First-principles data

Crystal; Space group; Theory; Remark; top zone-centre optical mode [cm-1]
trigonal ordered In0.5Ga0.5S0.5Te0.5; No. 164; rVV10; without LO-TO splitting; 247
tetragonal Ca4Mg5Sc; No. 123; MACE-MPA-0 (machine-learned potential); without LO-TO splitting; 209
hexagonal Ti4C2AsP; No. 187; PET-OMat-S (machine-learned potential); without LO-TO splitting; 567
tetragonal La2Rh2Au; No. 127; SevenNet-l3i5 (machine-learned potential); without LO-TO splitting; 145
tetragonal Zr5MnSb2; No. 140; DFT (r2SCAN); "doubtful; without LO-TO splitting"; 262
tetragonal Sc2CoSi2; No. 127; DFT (PBEsol); without LO-TO splitting; 432
rhombohedral Zr3TaTe8; No. 166; rVV10; without LO-TO splitting; 205
tetragonal ordered NiGa0.8Al0.2; No. 123; MACE-MPA-0 (machine-learned potential); without LO-TO splitting; 310
Mg2TaN3; C2/c; SevenNet-0 (machine-learned potential); without LO-TO splitting; 780
triclinic PdAg2GaF6; No. 2; DFT (PBEsol); without LO-TO splitting; 529
monoclinic Ca2ScCu9; No. 12; MACE-MPA-0 (machine-learned potential); without LO-TO splitting; 245
monoclinic ordered In0.5Ga0.5S; No. 8; rev-vdW-DF2; "doubtful: it relaxed to a cell whose proportions differ from the given one's by over 8%; without LO-TO splitting"; 315
tetragonal Ta5Mo4Ni; No. 123; SevenNet-0 (machine-learned potential); without LO-TO splitting; 164
orthorhombic ordered W0.75Mo0.25N; No. 31; DFT (PBEsol); without LO-TO splitting; 586
YPd2Sn2; P4/nmm; DFT (PBEsol); without LO-TO splitting; 233
monoclinic Ga2Ge2O7; No. 12; DFT (PBEsol); without LO-TO splitting; 1044
trigonal Hf2Ni3CuAl2; No. 156; DFT (PBEsol); without LO-TO splitting; 358
tetragonal CaNi4Si2; No. 140; DFT (PBEsol); without LO-TO splitting; 349
monoclinic Y3Ag8; No. 12; DFT (PBEsol); without LO-TO splitting; 182
monoclinic InAl2P2As; No. 8; PET-OMat-S (machine-learned potential); without LO-TO splitting; 427
Cd4HgSSe4; Imm2; Stillinger-Weber (force field); without LO-TO splitting; 352
tetragonal CoAg2Cu2; No. 139; MACE-MPA-0 (machine-learned potential); without LO-TO splitting; 203
monoclinic MnAu8Cu2; No. 12; DFT (r2SCAN); without LO-TO splitting; 182
Rb2Li2PbO4; C2/m; DFT (PBEsol); without LO-TO splitting; 576
monoclinic Sc2MnFeCGe2; No. 8; DFT (PBEsol); without LO-TO splitting; 887
NbWMo2; F-43m; DFT (PBEsol); without LO-TO splitting; 248
trigonal LaYCu2Si2; No. 164; DFT (PBEsol); without LO-TO splitting; 319
orthorhombic NiSbO2; No. 20; DFT (PBEsol); without LO-TO splitting; 532
tetragonal Ti5Pt4Pd; No. 123; DFT (PBEsol); without LO-TO splitting; 291
hexagonal CoCu3; No. 187; DFT (r2SCAN); without LO-TO splitting; 268
FeIr3Zn2; Cmmm; DFT (PBEsol); without LO-TO splitting; 265
orthorhombic Ni5In3Sn2; No. 63; PET-OMat-S (machine-learned potential); without LO-TO splitting; 229